DFT results

crystal & case & theory & remark & infrared band strength per cell for out-of-plane polarisation [km/mol] \\
\hline
amorphous SiO2 with 4.1 OH per nm² & band of the O-H stretch of hydrogen-bonded OH bonded to Si (one mode per cell) at the reacting site after the step O-H* + O-SiMe2(NMe2)* → (O)2SiMe2* + HNMe2 (earlier: SiMe2(NMe2)2 binds at O-H and loses NMe2 as HNMe2), 1.5 nm² cell & r2SCAN+rVV10 & not checked against measurements; one small patch, and a learned potential made the glass; the product may have lower forms & 3.2 \\
otherwise H-covered Si(001)-2×1 & band of the symmetric Si-B stretch of BH2 bonded to two Si (mixed with the motion of the slab's own bonds; one mode per cell) at the reacting site after the step B2H6(g) → BH3* + BH3(g) (at the two atoms of one dimer (bare Si and bare Si)), 2.4 nm² cell & r2SCAN+rVV10 & not checked against measurements; this method's intensities are noisy on Si and Ge, and weak ones by twofold or more; the product may have lower forms & 0.1 \\
NH$_2$/NH-terminated β-Si$_3$N$_4$(0001) (6.0 NH$_2$ nm⁻², 6.0 NH nm⁻²) & band of the C-H stretch of CH3 bonded to N (the lower in wavenumber of 2 such; 2 modes per cell) at the reacting site after the step N-H* + SiMe2(NMe2)2 → N-SiMe2(NMe2)* + HNMe2, 1.5 nm² cell & rev-vdW-DF2 & not checked against measurements; the product may have lower forms & 120 \\